Computed values

crystal & space group & system & method & remark & theoretical E$_{gap}$ [eV] & experiment \\
\hline
Rb3Ba5TiNb3O15(O2) & P1 & - & HSE06 & - & 5.37 & - \\
cubic Ca$_{3}$CdF$_{8}$ & Pm$\bar{3}$m & - & HSE06 & - & 7.32 & - \\
tetragonal Ti$_{2}$Os$_{4}$AlSb & P4/mmm & - & HSE06 & - & 0.70 & - \\
LiMoO2(AsO4) & Pna21 & - & HSE06 & - & 4.14 & - \\
HgCd2Se2S & Cmc21 & - & G0W0 with spin-orbit coupling & - & 1.21 & - \\
double perovskite Sr$_{2}$NdBiO$_{6}$ & - & - & HSE06 & 4f levels left out & 3.59 & - \\
monoclinic RhBi$_{2}$ & - & - & r2SCAN & - & 0.00 & RhBi2 (phase not stated): band gap = 0 eV (a metal, no gap) \\
CuTiRuO6 & Pna21 & - & r2SCAN & - & 0.17 & - \\
Ba18Y11Mo6SbO54 & P-1 & - & HSE06 & - & 1.04 & - \\
tetragonal ZnBeS$_{2}$ & I$\bar{4}$2d & start: r²SCAN & GW (G₀W₀@r²SCAN) & - & 4.72 & - \\
tetragonal Ba$_{8}$SnO$_{6}$ & I4/mmm & - & HSE06 & - & 0.14 & - \\
scheelite SrWO4 & I41/a & - & DD-r²SCANH with spin-orbit coupling & - & 7.55 & - \\
CuSbAs2 & I-42d & - & HSE06+D3 & without spin-orbit coupling & 0.06 & - \\
alpha-SrSiO$_{3}$ & - & - & HSE06 & - & 6.47 & - \\
cubic Co$_{4}$B$_{6}$O$_{13}$ & I$\bar{4}$3m & - & HSE06 & - & 4.63 & - \\
monoclinic Rh$_{2}$InAs & P2$_{1}$/c & - & HSE06 & - & 0.00 & - \\
SrSc2O4 & Fd-3m & - & HSE06 & - & 5.31 & - \\
orthorhombic MgIn$_{2}$S$_{4}$ & Pnma & - & DD-r²SCANH with spin-orbit coupling & - & 3.30 & - \\
orthorhombic La$_{4}$Mn$_{3}$O$_{12}$ & Cmce & - & HSE06 & - & 1.63 & - \\
orthorhombic CdAl$_{2}$SeS$_{3}$ & Pnma & - & HSE06+D3 & - & 2.99 & - \\
tetragonal Cu$_{3}$VTe$_{4}$ & P$\bar{4}$2m & - & r²SCAN+rVV10 & - & 0.00 & - \\
rhombohedral Ca$_{7}$Mg$_{2}$Sb$_{2}$Te$_{6}$ & R$\bar{3}$m & - & HSE06 & - & 0.78 & - \\
MgCd3Te4 & R3m & - & HSE06 & - & 1.79 & - \\
triclinic Ga$_{15}$TiSn$_{7}$IrO$_{40}$ & P1 & - & r²SCANh & - & 1.98 & - \\